Computed values

compound & symmetry & theory & result \\
\hline
RuTa8 & I4/mmm & Eliashberg theory (on r2SCAN's linear response, with PBEsol's spin-orbit correction) & coherence length without defects 106.2 nm; product of λ and the phonons' mean square energy in r2SCAN, with any correction for spin-orbit coupling 161 meV²; logarithmic mean energy of the phonons that couple in r2SCAN, with any correction for spin-orbit coupling 13.4 meV \\
STa2 & P4/nmm & Eliashberg theory (on r2SCAN's linear response, with PBEsol's spin-orbit correction) & coherence length without defects 63.5 nm; product of λ and the phonons' mean square energy in r2SCAN, with any correction for spin-orbit coupling 204 meV²; logarithmic mean energy of the phonons that couple in r2SCAN, with any correction for spin-orbit coupling 12.0 meV \\
Ag3AlSr2 & Cm & r²SCAN & coherence length without defects 2169 nm; London penetration depth without defects in r2SCAN 76 nm; product of λ and the phonons' mean square energy in r2SCAN 84 meV²; logarithmic mean energy of the phonons that couple in r2SCAN 10.2 meV \\
BaMgZn2 & Pnma & r²SCAN & coherence length without defects 484.3 nm; London penetration depth without defects in r2SCAN 84 nm; product of λ and the phonons' mean square energy in r2SCAN 77 meV²; logarithmic mean energy of the phonons that couple in r2SCAN 8.9 meV \\